Calculated properties

Compound  Case  Theory  Remark  Result
amorphous Si2N2O with 1.7 NH2, 3.4 OH and 3.4 NH per nm²  recoil ejection of H from the surface, kick along the outward normal to the H atom, which has 1 H-O bond to the surface and lies 1.06 Å below the highest atom, 1.18 nm² cell at 0 K, one trajectory after a recoil of 7.368 eV  r²SCAN molecular dynamics  a learned potential made the glass  outward normal displacement of H at t = 1.45 fs 0.54 Å; outward normal displacement of H at t = 3.05 fs 1.06 Å; outward normal displacement of H at t = 5.04 fs 1.52 Å; outward normal displacement of H at t = 9.26 fs 2.01 Å; outward normal displacement of H at t = 21.58 fs 2.51 Å
HF/Si(100) at a coverage of 6.8 HF per nm² (starting from the clean p(2×2) buckled-dimer surface)  recoil ejection of H from the surface, H coordinated to 1 Si of the surface and sitting 1.88 Å below the top atom, one run after a 3.729 eV kick straight out along the normal, lateral cell area 1.18 nm², 0 K  r²SCAN molecular dynamics  -  outward normal displacement of H at t = 42.91 fs 3.50 Å; outward normal displacement of H at t = 53.41 fs 4.05 Å; outward normal displacement of H at t = 62.41 fs 4.52 Å